Lu2Al2GaN5 (R-3m), -3.6% uniaxial strain along [1-100], other dimensions held
functional: HSE06 hybrid DFT
calculated minimum direct band gap: 2.787 eV